bare β-Si3N4(10-10), surface Si atom (bonded to 3 N; 0.2 Å below the adsorbate-free surface's top heavy atom) beside reacted BCl3 (split into BCl2 (on N) and Cl (on Si)), coverage 0.76 per nm²
functional: r2SCAN+rVV10
remark: other products may be lower
shortest Si–N bond: 1.63 angstrom
d_max(Si–N): 1.67 angstrom

m-ZrO2, N_O–Si_Zr center, charge 0, spin 1/2, on the O site with 4 Zr at a mean 2.21 Å, about C1 symmetry, nucleus: Si with 3 O at 1.65 to 1.70 Å and 1 N at 1.77 Å, part of the defect, 1.77 Å from the atom with the most spin
functional: PBEsol on HSE06 geometries
remark: this charge is never the stable one
Voronoi spin population of the atom: -0.001 electrons

rutile SnO2 [P42/mnm], Mo on Sn's site, charge +1, spin 1/2, about D2h symmetry, nucleus: O with 3 Sn at 2.06 Å, 3.61 Å from the atom with the most spin, mean of 4 alike
functional: r2SCAN on HSE06 geometries
remark: in a test radical the isotropic part was over 25% off the all-electron value
¹⁷O hyperfine coupling (Axx + Ayy + Azz)/3: -0.84 MHz
axial component of the ¹⁷O hyperfine tensor, (A∥ − A_iso)/2: 0.21 MHz

a single Rh adatom at a B step (with a triangular microfacet) of Pt(111)
functional: transition-state theory on r2SCAN+rVV10 with PBEsol's prefactor
remark: this method missed its lab check on barriers; functionals disagree on its spin; the slab's magnetism may be an artefact; the prefactor is assumed, and may be tenfold off
step-edge exchange rate per path for adatom descent at 25 °C: 14000 s⁻¹
step-edge exchange rate per path for adatom descent at 100 °C: 660000 s⁻¹
step-edge exchange rate per path for adatom descent at 250 °C: 5.1e+07 s⁻¹
step-edge exchange rate per path for adatom descent at 400 °C: 5.7e+08 s⁻¹

H elimination from adsorbed Ir(hfac)(CO)2, Ir(hfac)(CO)2* → Ir(CF3C(O)CC(CF3)O)(CO)2* + H*, on Ir(111) at a CH3 precoverage of 6.2 nm⁻², 1.61 nm² cell, hfac: hexafluoroacetylacetonate
functional: harmonic transition-state theory on rev-vdW-DF2
remark: this method missed its lab check on clean surfaces' barriers; the barrier may be too high, as the path starts above the reactants' lowest state; may be too fast, as any rise to the separated fragments isn't counted
log10(kf/s⁻¹) at 200 °C: -10.5
log10(kf/s⁻¹) at 300 °C: -6.6
log10(kf/s⁻¹) at 400 °C: -3.9
log10 of the reactive sticking probability at 300 °C, assuming no blocking by the layer: -10.9

amorphous SiO2 with 2.1 OSiMe3 and 2.1 OH per nm², Hf atom (bonded to 4 Cl, and to 2 O of the surface) of intact adsorbed HfCl4, coverage 0.69 per nm²
functional: r2SCAN on r2SCAN+rVV10 geometries
remark: one small patch, and a learned potential made the glass; the surface is metastable, as it has a lower form
Hf Bader charge (ground state): 2.45 e
Bader charge on Hf in the core-hole state, including the charge of the hole: 2.47 e
Bader electrons gained by the adsorbate upon core-hole creation (overestimates the charge transfer): 0.17

Ti-substituted ZnO (P63mc, Zn-site dopant fraction 6.25%, dopant concentration 2.6×10²¹ cm⁻³), periodic charge-neutral dopants, lattice of the undoped crystal from r2SCAN, site point group m, no spin-orbit coupling
functional: TASK on r2SCAN geometries
remark: the same calculation in HSE06 missed its lab check; another form is close in energy, and other methods may prefer it
Drude effective mass in the c direction of the dopant-free host with the same number of electrons in rigid bands: 0.545 m₀
basal-plane (⊥ c) electron conductivity mass of the pristine host under equivalent rigid-band n-type doping: 0.567 m₀

amorphous InGaZnO_x (In/Ga/Zn molar ratio 1/4/1), Zn atom (bonded to 4 O at 1.89 to 2.09 Å), pristine, quenched model 8
functional: LAK on r2SCAN geometries
remark: such values missed their lab check; a learned potential made the glass
zinc-67 quadrupolar coupling C_Q: 24.4 MHz

CH3O adsorbed on (CH3)3CN-precovered Mo(110) with 2.9 (CH3)3CN per nm², 1.75 nm² of surface per periodic cell
functional: RPBE//rev-vdW-DF2
remark: the same calculation in rev-vdW-DF2 missed its lab check on clean surfaces
formation energy relative to CH4(g), H2O(g) and H2(g): 1.05 eV

indium gallium oxide (amorphous, 1 In per 1 Ga), O atom (bonded to 3 In and 1 Ga at 2.09 to 2.51 Å), pristine, quenched model 8
functional: r2SCAN with semicore states
remark: such values missed their lab check; a learned potential made the glass
¹⁷O C_Q: -3.61 MHz

Sn-doped BAs (F-43m, 3.12% of B sites substituted, 1.1×10²¹ cm⁻³), neutral dopants in a periodic supercell, undoped r2SCAN lattice parameters, without SOC
functional: TASK on r2SCAN geometries
remark: not checked against measurements
dopant-induced VB edge shift (host-core reference): 0.007 eV
unfolded weight at the valence band edge Ev: 96 %
atom-projected weight of Sn at the valence band edge EV: 2.9 %
CBM energy of the doped crystal relative to the pristine CBM, after alignment at the host cores: -0.125 eV
Bloch character retained by the conduction band edge: 96 %
Sn character at the bottom of the conduction band: 4.9 %

monoclinic Ga2O3, Cl_O–Li_Ga center, charge +1, spin 1, on the Ga site with 4 O at a mean 1.84 Å and the O site with 3 Ga at a mean 1.91 Å, about Cs symmetry, nucleus: Ga with 6 O at 1.93 to 2.07 Å, 1.99 Å from the atom with the most spin, mean of 2 alike
functional: HSE06 hybrid DFT
remark: the isotropic part lacks core polarization
isotropic hf interaction constant a of ⁶⁹Ga: -29.0 MHz
anisotropic part (A∥ − a_iso)/2 of the ⁶⁹Ga hyperfine interaction: -0.25 MHz